First-principles data

[r²SCAN+rVV10] Bi3In4Pb (No. 140): states at Fermi level with spin-orbit coupling = 0.43 per eV per atom
[r2SCAN meta-GGA] AlPd9Sn2 (No. 123): states at Fermi level with spin-orbit coupling = 0.60 per eV per atom